Computed values

Crystal & Symmetry & Method & Lowest optical-branch frequency at the BZ center (negative for an imaginary mode) [cm-1] \\
\hline
Mg4IrCu & I422 & HSE06 hybrid DFT & 96.42 \\